First-principles data

| Compound | Symmetry | Method | Electron DOS mass mde [m_0] | 300 K effective density of conduction-band states NC [cm⁻³] | Separation between the lowest conduction band and the next one of the same spin [eV] | Energy offset to the CBM of the other spin channel [eV] | Effective mass of a hole (m*h) [m_0] | Hole density-of-states effective mass [m_0] |
|---|---|---|---|---|---|---|---|---|
| Ba2V5O8(PO4)4 | Cm | r2SCAN+U | 5.8 | 3.5e+20 | 0.00 | 0.07 | 4.3 | 4.3 |